At the r2SCAN+U level, Lu<sub>2</sub>Cr<sub>2</sub>O<sub>7</sub> (space group P4<sub>1</sub>2<sub>1</sub>2, no. 92) shows a computed smallest direct gap of 1.47 eV.

At the r2SCAN+U level, Cs<sub>2</sub>FeO(AsO<sub>4</sub>) (space group Ama2, no. 40) shows a computed smallest direct gap of 3.14 eV.

According to HSE06, BaAgP<sub>7</sub> (space group P2<sub>1</sub>, no. 4) has a computed smallest direct gap of 2.38 eV.

At the r2SCAN+rVV10 level, MgSiO<sub>2</sub>(OH)<sub>2</sub> (space group P2<sub>1</sub>/c, no. 14) shows a computed smallest direct gap of 6.19 eV.

At the r2SCAN+rVV10 level, kieserite-type MgSeO4·H2O (space group C2/c) shows a computed smallest direct gap of 4.54 eV.

At the HSE06 level, RhAsS (space group P2<sub>1</sub>3, no. 198) shows a computed smallest direct gap of 2.27 eV.

In experiments on Si3N4 (γ, spinel, Fd-3m), the band gap is 5.05 eV. According to PBE, beta-Si<sub>3</sub>N<sub>4</sub> (space group P6<sub>3</sub>/m, no. 176) has a computed smallest direct gap of 4.45 eV.

According to r2SCAN0, K<sub>2</sub>LiLuF<sub>6</sub> (space group Fm-3m, no. 225) has a computed smallest direct gap of 10.27 eV, a density ρ of 4.38 g/cm^3 and a formation energy with respect to competing phases of 44 meV per atom.